1. the gas-phase protolysis Rh(MeCp)(chd) + HBr → Rh(chd)Br + MeCpH, MeCpH: 1-methylcyclopentadiene, chd: 1,3-cyclohexadiene: transition-state theory with Eckart tunneling on PW6B95-D3(BJ)//ωB97X-D3(BJ) (remark: the same calculation in ωB97M-V missed its lab check on rates; a lower saddle may exist) log10(k∞/cm³ molecule⁻¹ s⁻¹) at 100 °C -22.6, log10(k∞/cm³ molecule⁻¹ s⁻¹) at 200 °C -20.7, log10(k∞/cm³ molecule⁻¹ s⁻¹) at 300 °C -19.5, log10(k∞/cm³ molecule⁻¹ s⁻¹) at 400 °C -18.7
2. O vacancy close to the interface of a HfO2/SiO2 gate stack on Si0.5Ge0.5(001) biaxially strained to match Si, 0.3 Å into the Si0.5Ge0.5 from interface 1, the upper (001) face of Si0.5Ge0.5 against SiO2, total charge +1, reaction: Si-H-Si → Si-Si + H on a nearby anion: r2SCAN + harmonic transition-state theory (remark: one path at one site in one model; only H's modes are counted; no tunnelling; not checked against measurements) forward H/D kinetic isotope effect at 125 °C 1.6, forward H/D kinetic isotope effect at 400 °C 1.5
3. ZnS in the cubic F-43m structure with 1.56% of the S atoms replaced by Cl (4.0×10²⁰ cm⁻³), periodically repeated neutral dopants, lattice constants fixed at the undoped r2SCAN values, no SOC: LAK on r2SCAN geometries (remark: not checked against measurements) Fermi level position above the CBM (pristine host, same electron density, compensating jellium) 0.680 eV
4. Ir(cyclo[CH2CH2CHCHCH2CHCHCH])(methylcyclopentadienyl)* → Ir(methylcyclopentadienyl)* + cyclo[CH2CH2CHCHCH2CHCHCH]* on the Ir(100) surface: harmonic transition-state theory on r2SCAN+rVV10//rev-vdW-DF2 (remark: the same calculation in rev-vdW-DF2 missed its lab check on barriers; an adsorbate's ring lies on the surface, and has nearly left its metal; close to its periodic image, so may depend on the cell's size; DFT didn't follow the whole path) lg(k_fwd/s⁻¹) at 200 °C 0.2, lg(k_fwd/s⁻¹) at 300 °C 2.4, lg(k_fwd/s⁻¹) at 400 °C 3.9